Calculated properties

With LDA (VWN), we obtain for ReTe2 (space group P-3m1, no. 164) an electronic DOS in a window of about ±0.2 eV centered on the Fermi energy of 0.885 states/eV per atom, a mean Fermi velocity ⟨v_F⟩ of 2.701 10⁵ m/s, a near-E_F spin polarization of 38.93 % and a max. atomic spin moment m_s of 0.749 μ_B.